Calculated properties

[r²SCAN+rVV10] SrPb2SnO in P4/mmm (remark: doubtful: it includes the strain energy of another functional's geometry): energy of mixing from Sr3SnO and Pb3SnO in the Pm-3m structure = -92.81 meV/atom